Calculated properties

TiSnSeS3, sheet; PET-MAD-S 1.6 (machine-learned potential); energy of mixing from TiSnS4 and TiSnSe4 as such sheets 2.889 meV/atom